Simulation summary

| Formula | Case | Theory | Remark | Result |
|---|---|---|---|---|
| gas-phase reaction TiCl3(acac) → TiCl2(acac) + Cl | acac: acetylacetonato | ωB97M(2)//PBE0-D3(BJ) | - | bond dissociation enthalpy at 298 K 304.0 kJ/mol |
| wurtzite-type AlN with magnesium substituted on 12.5% and silicon on 12.5% of the cation sites | 0 GPa, Al₃₆Mg₆Si₆N₄₈ quasirandom supercell, single configuration | HSE06 on r²SCAN+rVV10 geometries | this method missed its lab check | theoretical band gap (counting any defect levels) 4.40 eV |
| antipolar Pbca phase of Hf₀.₅Zr₀.₅O₂ | Hf₁₆Zr₁₆O₆₄ SQS supercell, one configuration, matched to the polar phase's (111) plane at -1% biaxial strain, own lowest-energy orientation | LDA | not checked against measurements | shortest edge of the pseudocubic cell 4.959 Å; middle edge of the pseudocubic cell 4.998 Å; longest edge of the pseudocubic cell 5.174 Å |
| product complex in the Nb(SiCl₃)F₄ + HF silylation channel of the gas-phase NbF₅ + SiHCl₃ reaction | total electron spin 0 | ωB97M-V//ωB97X-D3(BJ) | not checked against measurements | enthalpy at 298 K relative to the separated reactants 122.9 kJ/mol |